Relaxed structures from a DFT study of O on Se's site next to P on Se's site in WSe2 (P63/mmc); 2H polytype, at the measured lattice

They can include metastable forms, forms that only their symmetry keeps from distorting, and reference structures, such as a clean host or a free molecule. Many lattices were held, and may come from another functional. Learned potentials proposed many of the starting structures, and made any amorphous part.

A supercell with the defect (1 O, 1 P, 46 Se and 24 W atoms, charge -1), relaxed in r2SCAN:
72
Lattice="-9.846 5.6846 0 -9.846 -5.6846 0 3.282 0 12.96" pbc="T T T"
Se -8.193 -4.737 1.567
Se -13.117 -1.898 1.566
Se -9.832 -1.896 1.566
Se -6.546 -1.894 1.567
Se -3.276 -1.892 1.568
Se -14.757 0.948 1.567
Se -11.478 0.947 1.566
Se -8.192 0.945 1.567
Se -4.911 0.937 1.568
Se -1.632 0.943 1.566
Se -9.837 3.79 1.566
Se -6.553 3.786 1.565
W -9.835 -3.792 3.234
W -6.55 -3.789 3.234
W -14.756 -0.948 3.233
W -11.473 -0.948 3.232
W -8.189 -0.949 3.234
W -4.909 -0.95 3.243
W -1.63 -0.949 3.237
W -13.115 1.897 3.234
W -9.833 1.895 3.232
W -6.549 1.893 3.233
W -3.268 1.892 3.234
W -8.192 4.735 3.233
Se -8.194 -4.74 4.9
Se -13.115 -1.897 4.899
Se -9.834 -1.896 4.9
Se -6.553 -1.897 4.906
Se -3.267 -1.897 4.909
Se -14.756 0.947 4.901
Se -11.474 0.946 4.9
Se -8.193 0.947 4.9
Se -4.91 0.949 4.904
Se -1.628 0.944 4.905
Se -9.835 3.79 4.903
Se -6.552 3.788 4.901
P -1.643 -0.946 7.979
Se -9.879 -3.813 8.061
Se -6.565 -3.786 8.066
Se -11.494 -0.951 8.067
Se -4.897 -0.956 8.062
Se -14.776 -0.947 8.078
Se -8.211 -0.945 8.079
Se -13.125 1.93 8.061
Se -9.854 1.929 8.063
Se -6.572 1.896 8.069
Se -3.262 1.877 8.063
Se -8.243 4.725 8.063
W -8.216 -4.739 9.719
W -13.126 -1.905 9.735
W -9.864 -1.906 9.734
W -6.555 -1.896 9.734
W -3.159 -1.818 9.672
W -1.651 0.801 9.675
W -4.92 0.943 9.723
W -14.77 0.965 9.734
W -11.493 0.957 9.72
W -8.216 0.962 9.737
W -6.586 3.786 9.735
W -9.98 3.862 9.677
O -1.647 -0.946 10.785
Se -9.89 -3.853 11.372
Se -6.573 -3.79 11.392
Se -14.773 -0.944 11.393
Se -11.493 -0.94 11.394
Se -8.21 -0.948 11.393
Se -4.857 -0.949 11.377
Se -3.25 1.836 11.379
Se -6.564 1.893 11.396
Se -13.098 1.961 11.374
Se -9.887 1.959 11.377
Se -8.284 4.739 11.374

A supercell with the defect (1 O, 1 P, 46 Se and 24 W atoms, charge -1), relaxed in HSE06:
72
Lattice="-9.846 5.6846 0 -9.846 -5.6846 0 3.282 0 12.96" pbc="T T T"
Se -8.19 -4.737 1.582
Se -13.114 -1.898 1.581
Se -9.829 -1.896 1.58
Se -6.544 -1.893 1.583
Se -3.272 -1.892 1.583
Se -11.474 0.948 1.58
Se -8.189 0.946 1.581
Se -4.907 0.94 1.583
Se -1.629 0.944 1.581
Se -14.753 0.95 1.581
Se -9.834 3.791 1.58
Se -6.55 3.788 1.58
W -9.832 -3.791 3.236
W -6.547 -3.789 3.236
W -14.753 -0.947 3.234
W -11.47 -0.948 3.233
W -8.187 -0.948 3.236
W -4.906 -0.949 3.244
W -1.626 -0.948 3.239
W -13.112 1.897 3.237
W -9.83 1.896 3.234
W -6.547 1.894 3.235
W -3.265 1.893 3.236
W -8.19 4.736 3.235
Se -8.191 -4.739 4.89
Se -13.112 -1.895 4.888
Se -9.831 -1.896 4.889
Se -6.55 -1.897 4.895
Se -3.263 -1.896 4.898
Se -14.753 0.948 4.89
Se -11.47 0.947 4.889
Se -8.19 0.948 4.889
Se -4.907 0.95 4.894
Se -1.626 0.945 4.895
Se -9.832 3.79 4.893
Se -6.549 3.789 4.889
P -1.646 -0.947 7.988
Se -9.885 -3.817 8.073
Se -6.569 -3.786 8.074
Se -11.497 -0.951 8.075
Se -4.896 -0.958 8.074
Se -14.779 -0.948 8.088
Se -8.214 -0.945 8.088
Se -13.128 1.933 8.072
Se -9.858 1.932 8.074
Se -6.575 1.895 8.077
Se -3.262 1.873 8.073
Se -8.249 4.723 8.075
W -8.218 -4.739 9.716
W -13.127 -1.906 9.732
W -9.869 -1.906 9.73
W -6.557 -1.899 9.731
W -3.162 -1.82 9.676
W -1.654 0.8 9.679
W -4.923 0.942 9.72
W -14.774 0.965 9.729
W -11.497 0.955 9.718
W -8.218 0.962 9.733
W -6.589 3.783 9.732
W -9.983 3.861 9.682
O -1.65 -0.947 10.774
Se -9.89 -3.85 11.358
Se -6.576 -3.791 11.377
Se -14.776 -0.945 11.375
Se -11.496 -0.941 11.378
Se -8.213 -0.948 11.376
Se -4.863 -0.95 11.363
Se -3.256 1.838 11.364
Se -6.567 1.891 11.381
Se -13.104 1.955 11.36
Se -9.89 1.955 11.363
Se -8.282 4.739 11.361

A supercell with the defect (1 O, 1 P, 46 Se and 24 W atoms, charge -1), relaxed in PBEsol:
72
Lattice="-9.846 5.6846 0 -9.846 -5.6846 0 3.282 0 12.96" pbc="T T T"
Se -8.191 -4.737 1.569
Se -13.115 -1.899 1.568
Se -9.829 -1.897 1.568
Se -6.544 -1.894 1.573
Se -3.271 -1.893 1.574
Se -14.753 0.949 1.569
Se -11.475 0.947 1.568
Se -8.188 0.945 1.568
Se -4.906 0.94 1.574
Se -1.629 0.942 1.569
Se -9.835 3.79 1.568
Se -6.551 3.786 1.567
W -9.832 -3.792 3.24
W -6.547 -3.79 3.241
W -14.753 -0.948 3.238
W -11.47 -0.948 3.237
W -8.187 -0.948 3.24
W -1.626 -0.949 3.245
W -13.111 1.897 3.241
W -9.829 1.895 3.237
W -6.547 1.894 3.24
W -3.264 1.893 3.241
W -8.19 4.735 3.238
W -4.905 -0.95 3.25
Se -8.191 -4.74 4.91
Se -13.112 -1.896 4.909
Se -9.832 -1.897 4.909
Se -6.551 -1.898 4.915
Se -3.262 -1.896 4.922
Se -14.753 0.946 4.911
Se -11.47 0.946 4.909
Se -8.191 0.947 4.91
Se -4.908 0.949 4.915
Se -1.626 0.943 4.917
Se -9.832 3.789 4.915
Se -6.55 3.789 4.909
P -1.646 -0.945 7.963
Se -9.885 -3.815 8.051
Se -6.566 -3.785 8.056
Se -11.497 -0.952 8.059
Se -4.898 -0.956 8.052
Se -14.779 -0.948 8.068
Se -8.215 -0.944 8.068
Se -13.127 1.932 8.052
Se -9.857 1.931 8.054
Se -6.575 1.896 8.06
Se -3.264 1.877 8.054
Se -8.248 4.724 8.054
W -8.218 -4.738 9.711
W -13.131 -1.906 9.73
W -9.866 -1.907 9.727
W -6.559 -1.895 9.727
W -3.164 -1.819 9.667
W -1.655 0.802 9.671
W -4.923 0.943 9.716
W -14.772 0.963 9.727
W -11.496 0.956 9.714
W -8.22 0.96 9.73
W -6.588 3.787 9.729
W -9.982 3.861 9.674
O -1.65 -0.946 10.775
Se -9.892 -3.848 11.368
Se -6.577 -3.79 11.388
Se -4.864 -0.951 11.373
Se -14.776 -0.944 11.391
Se -11.495 -0.94 11.391
Se -8.212 -0.948 11.391
Se -3.254 1.84 11.376
Se -6.567 1.892 11.393
Se -13.106 1.958 11.369
Se -9.887 1.956 11.374
Se -8.282 4.739 11.37

A supercell with the defect (1 O, 1 P, 46 Se and 24 W atoms, charge -1), relaxed in RPBE:
72
Lattice="-9.846 5.6846 0 -9.846 -5.6846 0 3.282 0 12.96" pbc="T T T"
Se -8.193 -4.736 1.544
Se -13.118 -1.897 1.542
Se -9.834 -1.896 1.543
Se -6.546 -1.892 1.544
Se -3.277 -1.89 1.543
Se -14.758 0.949 1.543
Se -11.478 0.948 1.544
Se -8.193 0.947 1.542
Se -4.912 0.938 1.544
Se -1.632 0.943 1.543
Se -9.838 3.79 1.542
Se -6.554 3.787 1.544
W -9.835 -3.791 3.235
W -6.55 -3.788 3.235
W -14.756 -0.946 3.234
W -11.474 -0.948 3.233
W -8.19 -0.948 3.234
W -4.908 -0.948 3.243
W -1.63 -0.949 3.237
W -13.116 1.899 3.235
W -9.832 1.897 3.233
W -6.55 1.893 3.234
W -3.269 1.893 3.234
W -8.194 4.737 3.234
Se -8.195 -4.738 4.926
Se -13.117 -1.896 4.925
Se -9.834 -1.896 4.925
Se -6.554 -1.896 4.929
Se -3.266 -1.894 4.936
Se -14.757 0.948 4.926
Se -11.475 0.947 4.924
Se -8.195 0.948 4.926
Se -4.911 0.95 4.929
Se -1.629 0.943 4.93
Se -9.837 3.791 4.93
Se -6.553 3.789 4.924
Se -9.88 -3.816 8.037
Se -6.564 -3.787 8.039
Se -11.492 -0.953 8.042
Se -4.894 -0.957 8.037
P -1.642 -0.947 7.966
Se -13.123 1.931 8.035
Se -9.854 1.928 8.039
Se -6.572 1.895 8.044
Se -3.262 1.875 8.04
Se -8.243 4.724 8.038
Se -14.776 -0.949 8.051
Se -8.211 -0.945 8.052
W -8.215 -4.739 9.717
W -13.127 -1.907 9.733
W -9.862 -1.908 9.732
W -6.555 -1.896 9.731
W -3.165 -1.824 9.675
W -1.651 0.807 9.68
W -4.92 0.942 9.723
W -14.768 0.962 9.73
W -11.494 0.954 9.719
W -8.217 0.959 9.735
W -6.585 3.787 9.733
W -9.973 3.857 9.681
O -1.646 -0.947 10.813
Se -9.887 -3.848 11.397
Se -6.571 -3.79 11.413
Se -4.861 -0.953 11.4
Se -14.773 -0.944 11.414
Se -11.492 -0.942 11.415
Se -8.208 -0.95 11.415
Se -3.251 1.84 11.403
Se -6.564 1.892 11.418
Se -13.102 1.955 11.397
Se -9.884 1.954 11.4
Se -8.277 4.738 11.397
